Task: estimate the r2SCAN result for the Ti4AlSiC2(11-20) surface (P-6m2) (7.6 Å thick layer).
Answer: average nearest-neighbor distance ⟨dNN⟩ 2.195 Å, geometric slab thickness excluding atomic radii 6.006 Å and closest atom–atom distance 1.982 Å

Task: estimate the rVV10 result for substitutional P on the S site (site 2 of 2) in In5GaSe4S2 (P3m1) (sublattice concentration 1/6) (remark: doubtful).
Answer: ΔE_sub 1.78 eV

Task: estimate the r2SCAN+rVV10 result for a sheet of GeSSe (P21/c) (1 layer).
Answer: ionization potential (IP) 6.29 eV

Q: What does r2SCAN give for a (100) surface slab of Co2PtNi3Al6 (approximately 12 Å in thickness, {102}-oriented in the parent tetragonal frame, iridium in place of the outermost cobalt)?
A: The theoretical bandgap energy is 0.00 eV.

Q: What does HSE06 give for the (100) surface of BaIrRhP2 (I-4m2) (5.9 Å film)?
A: The electronic DOS in a window of about ±0.2 eV centered on the Fermi energy is 0.305 states/eV per atom.

Q: What does HSE06 give for a neutral Y vacancy in Y3PtPd2In3 (P31m) (27-atom cell)?
A: The electronic DOS in a window of about ±0.4 eV centered on the Fermi energy is 0.530 states/eV per atom.

Task: estimate the HSE06 result for VF3 (Pm-3m).
Answer: highest spin moment of any atom 1.883 μ_B

Q: What does r2SCAN+SOC give for a neutral Zn vacancy (next to 8 Au and 4 Zn) in NbAu2Zn3 (P4/mmm) (24-atom supercell, referenced to the pure elements)?
A: The E_form is 0.61 eV.

Q: What does r2SCAN give for a neutral H interstitial in CdSn7O8 (Pmm2) (32-atom cell, from the pure elements) (remark: doubtful: it includes the strain energy of another functional's geometry)?
A: The E_form is 0.05 eV.

Task: estimate the HSE06 result for a neutral O vacancy in BaCdOSe (P63mc) (calculated in a cell of 32 atoms).
Answer: theoretical largest gap near EF 1.483 eV and theoretical energy separation between the highest filled and lowest empty states 1.483 eV

Task: estimate the r2SCAN result for the (0001) surface of Pt7Ag2 (P-31m) (20.7 Å film).
Answer: E_surf 1.35 J/m^2

Task: estimate the PET-MAD-S 1.6 (machine-learned potential) result for Ag substituting for Zn in CaCu2Zn2 (I4/mmm) (1 in 10).
Answer: ΔE_sub 0.43 eV